NbO2, atomically thin sheet, with +1% equibiaxial strain applied in the sheet plane by PBE => unit-cell parameter a 3.005 Å, distance between the outermost atomic planes 2.342 Å
Zr3Ge3N8 (#166), substitutional C on the N site (CN) (next to 3 Ge and 1 Zr), sublattice concentration 1/16 by PBEsol => unit-cell parameter a 6.093 Å, unit-cell parameter c 15.59 Å, ⟨d_NN⟩ (dopant site, 4-fold coordination) 2.123 Å, per-atom volume change ΔV/V_0 1.040 %
siderite (FeCO3) (R-3c), B substituting for C, 12.5% B by r2SCAN => unit-cell parameter a 4.684 Å, unit-cell parameter c 15.10 Å, ⟨d_NN⟩ (dopant site, 3-fold coordination) 1.378 Å, per-atom volume change ΔV/V_0 -0.221 %
SnGe (R-3m) by PBEsol => unit-cell parameter a 4.308 Å, unit-cell parameter c 21.49 Å
ordered Hf0.5Zr0.5GeO4 (#82), substitutional Bi on the Ge site (BiGe) (site 2 of 2), sublattice concentration 1/4 by PBE => unit-cell parameter a 5.028 Å, unit-cell parameter c 10.73 Å, ⟨d_NN⟩ (dopant site, 4-fold coordination) 2.122 Å, per-atom volume change ΔV/V_0 5.698 %
NbWMo (#156) by PBEsol => unit-cell parameter a 4.488 Å, unit-cell parameter c 2.763 Å, crystallographic density D_x 12.84 g/cm³, avg. NN distance r_NN 2.743 Å, minimum distance between any two atoms 2.742 Å
δ′-NbN (P63/mmc) by PBEsol => unit-cell parameter a 2.953 Å, unit-cell parameter c 5.494 Å, crystallographic density D_x 8.557 g/cm³, avg. NN distance r_NN 2.189 Å, minimum distance between any two atoms 2.189 Å [experimental value: a = 2.968, c = 5.535 Å (δ', anti-NiAs type, nominal formula, NbNx); NbN (hexagonal): density = 8.43 g/cm³]
Sc2Al (#194) by PBE => unit-cell parameter a 4.895 Å, unit-cell parameter c 6.156 Å, crystallographic density D_x 3.039 g/cm³, avg. NN distance r_NN 2.910 Å, minimum distance between any two atoms 2.826 Å [experimental value: a = 4.888, c = 6.166 Å (Ni2In type, powder, X-ray diffraction)]
SiC (#156), substitutional N on the C site (NC) (site 5 of 5), sublattice concentration 1/20 by PBE => unit-cell parameter a 3.092 Å, unit-cell parameter c 12.62 Å, ⟨d_NN⟩ (dopant site, 4-fold coordination) 1.930 Å, per-atom volume change ΔV/V_0 -0.459 %
ordered In0.5Ga0.25Al0.25N (#121) by PBE => unit-cell parameter a 4.732 Å, unit-cell parameter c 9.592 Å
ordered BiSbS1.5Te1.5, substitutional Cl on the S site (ClS) (next to 3 Sb) in a sheet, sublattice concentration 1/6 by PBEsol => unit-cell parameter a 4.216 Å, cell length b 7.092 Å, distance between the outermost atomic planes 7.118 Å, ⟨d_NN⟩ (dopant site, 3-fold coordination) 2.895 Å, relative change in area per atom 2.434 %
fluorite-type PtGa2 (Fm-3m) by PBEsol => unit-cell parameter a 5.930 Å [experimental value: a = 5.92 Å (fluorite, 298 K)]
ordered InAs0.8Sb0.2 (#8), substitutional Pb on the In site (PbIn) (site 1 of 5), 6.67% Pb-doped by PBEsol => unit-cell parameter a 14.55 Å, cell length b 4.394 Å, unit-cell parameter c 10.75 Å, ⟨d_NN⟩ (dopant site, 4-fold coordination) 2.791 Å, per-atom volume change ΔV/V_0 1.517 %
thortveitite-type In2Ge2O7 (#12), substitutional N on the O site (NO) (site 3 of 3), sublattice concentration 1/21 by r2SCAN => unit-cell parameter a 6.680 Å, cell length b 8.886 Å, unit-cell parameter c 4.980 Å, average distance from the dopant atom to the nearest neighboring atom 1.817 Å, per-atom volume change ΔV/V_0 0.685 %
Ba7Ga4As9 (#59), substitutional Ge on the As site (GeAs) (site 5 of 5), sublattice concentration 1/18 by PBEsol => unit-cell parameter a 10.15 Å, cell length b 16.97 Å, unit-cell parameter c 6.672 Å, ⟨d_NN⟩ (dopant site, 2-fold coordination) 2.468 Å, per-atom volume change ΔV/V_0 0.066 %
chalcopyrite CuGaSe2 (I-42d), Zn substituting for Ga, 1 in 8 by PBEsol => unit-cell parameter a 5.567 Å, unit-cell parameter c 11.17 Å, ⟨d_NN⟩ (dopant site, 4-fold coordination) 2.431 Å, per-atom volume change ΔV/V_0 -0.379 %
CsBe2BO3F2 (R32), P substituting for O, 1 in 12 by r2SCAN => unit-cell parameter a 4.578 Å, unit-cell parameter c 21.24 Å, average distance from the dopant atom to the nearest neighboring atom 1.826 Å, per-atom volume change ΔV/V_0 4.208 %
Pb2CGe (#160), substitutional N on the C site (NC), 25% N-doped by PBEsol => unit-cell parameter a 4.071 Å, unit-cell parameter c 20.83 Å, ⟨d_NN⟩ (dopant site, 4-fold coordination) 2.397 Å, per-atom volume change ΔV/V_0 0.604 %
GaPO4 (#82) by PBE => unit-cell parameter a 4.999 Å, unit-cell parameter c 7.492 Å, crystallographic density D_x 2.921 g/cm³, avg. NN distance r_NN 1.597 Å, minimum distance between any two atoms 1.547 Å [experimental value: GaPO4 (P3121): density = 3570 kg/m³]
MnFe (#221), substitutional Zn on the Mn site (ZnMn), 25% Zn-doped by LDA => unit-cell parameter a 2.758 Å, ⟨d_NN⟩ (dopant site, 8-fold coordination) 2.388 Å, per-atom volume change ΔV/V_0 1.807 %
Sr4As2O, (100) thin film, roughly 7 angstroms thick, using the ordered phase's crystallographic axes by PBE => unit-cell parameter a 4.872 Å, cell length b 16.44 Å, avg. NN distance r_NN 2.753 Å, distance between the outermost atomic planes 5.355 Å
ordered Ga0.5Al0.5As0.5Sb0.5 (#156), substitutional Sn on the Ga site (SnGa), sublattice concentration 1/9 by PBE => unit-cell parameter a 4.266 Å, unit-cell parameter c 6.963 Å, ⟨d_NN⟩ (dopant site, 4-fold coordination) 2.768 Å, per-atom volume change ΔV/V_0 1.566 %
Ga5AlSb6 (C222) by r2SCAN => unit-cell parameter a 6.143 Å, cell length b 18.43 Å, unit-cell parameter c 6.144 Å, crystallographic density D_x 5.283 g/cm³, avg. NN distance r_NN 2.658 Å, average distance from Sb to its 4 nearest neighbors 2.660 Å
LiGaS2 (#122), substitutional Br on the S site (BrS), sublattice concentration 1/16 by PBE => unit-cell parameter a 5.644 Å, unit-cell parameter c 10.70 Å, ⟨d_NN⟩ (dopant site, 4-fold coordination) 2.623 Å, per-atom volume change ΔV/V_0 2.502 %